Calculated properties

Measurements on LaSb2 (Cmce) find a band gap of 0 eV (a metal, no gap). Within HSEsol, lanthanum diantimonide in P4/nmm is found to have a theoretical bandgap energy of 0.00 eV.